First-principles data

1. wurtzite AlN, Zn incorporated on the Al sublattice next to Zr incorporated on the Al sublattice, charge +1, spin 1/2, about Cs symmetry, nucleus: N with 4 Al at 1.89 Å, 2.92 Å from the atom with the most spin, mean of 2 alike: r²SCAN on HSE06 geometries CQ(¹⁴N) 0.29 MHz, N↑ − N↓ in the atom's Voronoi cell 0.049 electrons